{"compound": "Ge2Te5", "space_group": "C2/m", "system": "on the lattice of Sn2Te5", "method": "HSE", "theoretical bandgap energy [eV]": 1.0}
{"compound": "RbAgMgCl4", "space_group": "I4mm", "system": "on the lattice of RbKMgCl4", "method": "r²SCAN", "remark": "without LO-TO splitting", "top zone-centre optical mode [1/cm]": 325}